substitutional F at the O site in amorphous InGaZnO4 quenched at 270 K/ps, first coordination shell of the O site before defect formation: Ga 1.84 Å, Zn 1.98 Å, Zn 2.15 Å, In 2.20 Å | HISS (remark: a learned potential made the glass; not checked against measurements; one site in one model) | Fermi level, counted upwards from the conduction band minimum, at which the ion takes two electrons and parts into a neutral O vacancy and a distant ion (charge +1) 0.32 eV